crystal, case, theory, remark, smallest pseudocubic lattice constant [angstrom], intermediate edge length of the pseudocubic cell [angstrom], longest edge of the pseudocubic cell [angstrom]
"tetragonal HfO2:Ba,Ta (P42/nmc, 3.12% Ba and 6.25% Ta relative to all cations)", "stress-free, one quasi-random Hf29Ta2BaO64 cell", r2SCAN+rVV10, "not checked against measurements; the tetragonal cell is distorted, and is tetragonal only on average", 5.093, 5.096, 5.161
antipolar orthorhombic Pbca HfO2 with a tin cation fraction of 6.25%, "clamped to the polar phase's (111) plane at 0% biaxial strain, in its own lowest orientation, one quasi-random Hf30Sn2O64 cell", r2SCAN+rVV10, not checked against measurements, 5.000, 5.049, 5.224
"Hf0.5Zr0.5O2:La (Pca2₁, 12.5% cation-site substitution, 3.12% of O sites vacant for charge balance)", "clamped to the polar phase's (001) plane at -2% biaxial strain, in its own lowest orientation, one quasi-random Hf14Zr14La4O62 cell", r2SCAN+rVV10, not checked against measurements, 5.009, 5.182, 5.323
"tetragonal Hf0.5Zr0.5O2:Y,W (P42/nmc, 6.25% Y and 3.12% W relative to all cations)", "stress-free, one quasi-random Zr15Hf14Y2WO64 cell", r2SCAN, not checked against measurements, 5.092, 5.108, 5.217
HfO2 in the orthorhombic Pbcn structure with 6.25% Ce substitution on the cation sublattice, "clamped to the polar phase's (001) plane at +1% biaxial strain, in its own lowest orientation, one quasi-random Hf30Ce2O64 cell", r2SCAN, not checked against measurements, 5.109, 5.321, 5.595
"ZrO2:Ca (Pca2₁, 6.25% cation-site substitution, 3.12% of O sites vacant for charge balance)", "clamped to the polar phase's (001) plane at -2% biaxial strain, in its own lowest orientation, one quasi-random Zr30Ca2O62 cell", r2SCAN+rVV10, not checked against measurements, 4.989, 5.116, 5.288
"Si/Ti-codoped HfO2 in the antipolar Pbca phase, 3.12 cation% Si and 3.12 cation% Ti", "stress-free, one quasi-random Hf30SiTiO64 cell", LDA, not checked against measurements, 4.930, 4.991, 5.151
orthorhombic Pbcn (No. 60) HfO2 with an uncompensated O-vacancy fraction of 3.12% of the O sites, "clamped to the polar phase's (111) plane at +2% biaxial strain, in its own lowest orientation, Hf32O62 cell", r2SCAN, not checked against measurements, 5.000, 5.184, 5.547
monoclinic P21/c Hf0.5Zr0.5O2 co-doped with Sc (6.25%) and P (6.25%) on the cation sublattice, "stress-free, one quasi-random Hf14Zr14Sc2P2O64 cell", PBEsol, not checked against measurements, 5.132, 5.156, 5.327
"vacancy-compensated La-doped HfO2 (monoclinic, P21/c) with 12.5% La on cation sites and 3.12% vacancies on O sites", "clamped to the polar phase's (001) plane at +2% biaxial strain, in its own lowest orientation, one quasi-random Hf28La4O62 cell", PBEsol, not checked against measurements, 5.188, 5.193, 5.366
"tetragonal Hf0.5Zr0.5O2:Y,Mo (P42/nmc, 12.5% Y and 6.25% Mo relative to all cations)", "stress-free, one quasi-random Hf13Zr13Y4Mo2O64 cell", HSE06, "not checked against measurements; the tetragonal cell is distorted, and is tetragonal only on average", 5.099, 5.119, 5.218
monoclinic (P21/c) ZrO2 with Sr on 3.12% of the cation sites and Nb on 6.25% of the cation sites, "stress-free, one quasi-random Zr29Nb2SrO64 cell", PBEsol, not checked against measurements, 5.132, 5.218, 5.294